At the LAK on r2SCAN geometries level, a Ga atom (bonded to 5 O; 3.93 Å from the defect) at interstitial H (charge -1; as H on metal; nearest metals Ga at 1.6 Å, Ga at 2.8 Å, Ga at 2.9 Å, Ga at 3.0 Å and Ga at 3.2 Å) in glassy Ga₂O₃ (remark: such values missed their lab check; a learned potential made the glass; usually not the lowest form at this charge) shows a C_Q(⁷¹Ga) of 16.2 MHz.

At the HSE06 on r2SCAN geometries level, a Ga atom (neighbours O at 1.83, 1.86 and 1.89 Å; H at 1.62 Å; nearest metal Ga at 2.81 Å; 1.62 Å from the defect) at an O vacancy with one H 3.4 Å away (charge -1; as H on metal; the missing O was bonded to 2 In, 1 Ga and 1 Zn; the metals nearest to the vacant site are In at 1.5 Å, In at 1.8 Å, In at 2.6 Å, In at 2.8 Å and Ga at 3.4 Å) in amorphous InGaZnO_x (In/Ga/Zn molar ratio 2/3/1) (remark: such values missed their lab check; a learned potential made the glass; metals trap two of the electrons, and in HSE06 such forms are almost never as stable as charge +1) shows a C_Q(⁷¹Ga) of 15.7 MHz and a quadrupole asymmetry parameter η of 0.82.

At the r²SCAN level, a Ga atom (bonded to 4 O; 2.79 Å from the defect) at interstitial H (charge +1; as a hydroxyl; nearest metals Zn at 2.4 Å, Ga at 2.4 Å, Ga at 2.6 Å, Zn at 2.6 Å and Ga at 2.8 Å) in non-crystalline Ga-Zn oxide of metal composition Ga:Zn = 2:1 (remark: such values missed their lab check; a learned potential made the glass; includes a lasting rearrangement of the glass) shows a C_Q(⁷¹Ga) of 17.6 MHz and a quadrupole asymmetry parameter η of 0.51.

According to LAK on r2SCAN geometries, a Ga atom (bonded to 5 O; 3.91 Å from the defect) at an O vacancy with one H 2.4 Å away (charge -1; as H on metal; the missing O was bonded to 2 Ga and 1 Zn; the metals nearest to the vacant site are Ga at 1.5 Å, Zn at 1.7 Å, Ga at 2.1 Å, Ga at 2.6 Å and Ga at 2.9 Å) in non-crystalline Ga-Zn oxide of metal composition Ga:Zn = 5:1 (remark: such values missed their lab check; a learned potential made the glass; metals trap two of the electrons) has a C_Q(⁷¹Ga) of 20.0 MHz.